## Zn$_2$BTaAs$_4$ (I$\bar{4}$, no. 82)
DFT-PBEsol results
mean atomic volume: 20.3 A^3/atom

## FeB-type MnB (Pnma), +4.5% biaxial strain in the (001) plane
LDA (VWN) results
magnetization M: 0.88 μ_B/atom
expt.: unstrained MnB (Pnma): saturation moment per atom 0.96 μB (extrapolated to 0 K)

## NbW3Mo2 (Amm2), +1.5% uniaxial strain along [010]
DFT-r2SCAN results
first-shell Mo bond distance (max.): 2.788 Å
mean transverse strain ε$_{trans}$: -0.423 %

## trigonal Ga4TeSeS2 (P3m1)
r2SCAN+D3(BJ)+SOC results
mean atomic volume: 24.4 A^3/atom